Simulation summary

The reaction PH2C(CH3)3(g) → PHC(CH3)3* + H* (dissociative adsorption) at neighbouring atoms of two dimers in one row (bare Ge and bare Ge) on clean Ge(001) 2×1 (A = 2.56 nm² per surface cell) was studied in r²SCAN+rVV10, where its length of the newly formed P-Ge bond in the product equals 2.33 Å and its length of the newly formed H-Ge bond in the product equals 1.54 Å.